formula & case & functional & remark & electric quadrupole coupling constant C_Q of the O-17 nucleus [MHz] \\
\hline
low-density amorphous structure of InGaZnO4 at 5.24 grams per cubic centimetre & O atom (bonded to 1 In and 2 Ga; 3.59 Å from the defect) at interstitial H (charge -1; as a hydroxyl; nearest metals Ga at 2.3 Å, Zn at 2.6 Å, Ga at 2.7 Å, Ga at 3.0 Å and In at 3.6 Å) & LAK on r²SCAN geometries & such values missed their lab check; a learned potential made the glass; metals trap two of the electrons, and in HSE06 such forms are almost never as stable as charge +1 & 4.59 \\